First-principles data

AgCaPd6 in P4/mmm by r2SCAN meta-GGA => K0 131 GPa
Al35N36V in P3m1, Va_N^{0} center, N-rich by r2SCAN meta-GGA => formation enthalpy 4.72 eV